Computed values

Task: estimate the r²SCAN molecular dynamics result for the recoil ejection of SiO from the surface of Si₃N₄ (β phase) (101̄0), bare prior to replacing 2 N with 3 O (3.0 per square nanometre) (SiO (bridging ligands included) kicked normal to and out of the surface, 2 Si-N, 1 Si-O and 1 O-Si bonds to the surface, Si lying 0.88 Å below the top atom, 1.32 nm² lateral cell, 0 K) (remark: not checked against measurements).
Answer: outward kinetic energy left to the SiO2 once it has escaped (estimated after a recoil of 13.9 eV) 0.23 eV, outward kinetic energy left to the SiO2 once it has escaped (estimated after a recoil of 15.09 eV) 1.36 eV and outward kinetic energy left to the SiO2 once it has escaped (estimated after a recoil of 19.75 eV) 5.39 eV

Q: What does r2SCAN meta-GGA give for a Si dangling bond (backed by three Si, a centre of the Pb family) near the interface of SiO₂/Si₀.₇₅Ge₀.₂₅(110) interface with the Si₀.₇₅Ge₀.₂₅ strained to Si (0.7 Å into the Si0.75Ge0.25 from interface 2, total charge -1, reaction: Si-H → H in one of that atom's back bonds) (remark: one path at one site in one model; the end is hardly a minimum; a carrier stays in the bands, so the reacting atoms have another charge; only H's modes are counted, with one too many at the saddle; the same calculation in HSE06 missed its lab check)?
A: The zero-point correction to the forward barrier (with hydrogen) is -0.020 eV, the zero-point correction to the forward barrier (with deuterium) is -0.014 eV, the zero-point correction to the reverse barrier (with hydrogen) is 0.002 eV, the zero-point correction to the reverse barrier (with deuterium) is 0.002 eV, the zero-point correction to the reaction energy (with hydrogen) is -0.023 eV and the zero-point correction to the reaction energy (with deuterium) is -0.016 eV.

Task: estimate the rev-vdW-DF2 result for the reaction AlI3* → AlI2* + I* on Al-terminated γ-TiAl(110) precovered with 8.8 CH3 per nm² (1.37 nm² surface supercell) (remark: this method missed its lab check on clean surfaces' barriers; the surface itself rearranges; an adsorbed state may be short-lived; it may split as it lands; the layer has a lower arrangement that the search missed; the barrier may be too high, as the path starts above the reactants' lowest state; the saddle has no imaginary mode on a rigid slab; the search may have missed a lower arrangement of the layer; may include a further rebuilding of the surface; the layer is metastable).
Answer: activation barrier from the adsorbed reactant 0.58 eV

Q: What does r2SCAN meta-GGA give for a Ga atom (bonded to 6 O; to 5 O without the defect; 3.95 Å from the defect) at an O vacancy with one H 3.6 Å away (charge -1; as H on metal; the missing O was bonded to 3 In and 1 Ga; the metals nearest to the vacant site are Ga at 1.3 Å, In at 1.7 Å, In at 2.6 Å, In at 2.6 Å and In at 3.7 Å) in amorphous In-Ga-O with In:Ga = 3:1 (remark: not checked against measurements; a learned potential made the glass; metals trap two of the electrons, and in HSE06 such forms are almost never as stable as charge +1; without the cell's charged background, about 0.2 eV higher per unit of positive charge; with the core hole its sign may differ)?
A: The initial-state Ga 1s binding-energy shift (relative to its element's mean in the defect-free film) is -0.23 eV and the initial-state Ga 1s binding-energy shift (relative to the same atom without the defect) is -0.11 eV.

Q: What does r2SCAN meta-GGA give for Mo diffusion along the Cu(111)/β-Si₃N₄(0001) coincidence interface (domain-matched at 9:1 surface unit cells, 0° twist, Si₃N₄ carrying strains of -0.3% and -0.3%) (remark: this method missed its lab check; an idealized interface)?
A: The energy of the substitutional Mo above the most stable state of Mo there is 0.00 eV, the energy of the pair of substitutional Mo and a vacancy on Cu sites above the most stable state of Mo there is 0.51 eV and the energy of the Mo interstitial or interstitialcy above the most stable state of Mo there is 0.40 eV.

Task: estimate the optB86b-vdW on r²SCAN geometries result for Pt at an interstitial site (Ptᵢ) in SiTi (space group Pnma, orthorhombic) (remark: not checked against measurements; it pushes an atom of Si off its site).
Answer: solution energy (against bulk Pt) 2.90 eV

Task: estimate the rev-vdW-DF2 result for Al(CH₃)F₂* dissociation to Al(CH₃)F* + F* at the (111) surface of platinum (remark: this method missed its lab check; the top lies below the separated reactants or products).
Answer: energy of the transition state relative to the gas-phase reactant -0.40 eV

Task: estimate the r²SCAN+rVV10//rev-vdW-DF2 result for the reaction SiH₃Cl* → SiH₂Cl* + H* on Si-terminated tetragonal MoSi₂(112) precovered with 4.0 N(CH₃)₂ per nm² (1.24 nm² surface supercell) (remark: not checked against measurements).
Answer: reaction energy (each species adsorbed separately) -0.55 eV

Q: What does DD-r²SCAN + one-dimensional multiphonon theory with HSE06 coupling give for a Ti vacancy defect (v(Ti)) in antiferrodistortive O₃SrTi (spin magnetic moments of 1 and 0 μB in charge states -3 and -4, respectively) (remark: one charge is never the lowest (negative U); depends on the cell's size; may include a distortion of the host itself; from an extrapolated curve; other routes probably dominate; such values missed their lab check badly, and real capture can be far faster)?
A: The direct multiphonon capture cross-section at 300 K (hole capture at charge -4) is 2.6e-18 cm².

Q: What does ωB97M-V/SMD//B3LYP-D4 give for the second transition state of F⁻ attack on the Ta₂O₅ model cluster TaO(OH)₂-OTaO(OH)₂ in aqueous solution (Ta–O cleavage pathway) (4 further explicit waters, etchant at 1 mol/L, a path on which the metal first binds the new group; at this point: 2 H transfers)?
A: The Ta-O Wiberg bond order (bond to the leaving group) is 0.61, the intrinsic atomic orbital charge on the central Ta is 2.01 e and the intrinsic atomic orbital charge on the leaving O is -0.86 e.

Q: What does r²SCAN with semicore states give for an O atom (bonded to 3 Ga at 1.84 to 1.97 Å) in Ga₂O₃ in the amorphous state (defect-free quenched configuration #6) (remark: such values missed their lab check; a learned potential made the glass)?
A: The quadrupole coupling C_Q of ¹⁷O is 7.17 MHz.

Task: estimate the RPBE result for an individual Al adatom on Ru(0001) at +1.5% (tensile) in-plane biaxial strain (remark: not checked against measurements).
Answer: hopping diffusion barrier in the easiest direction 0.193 eV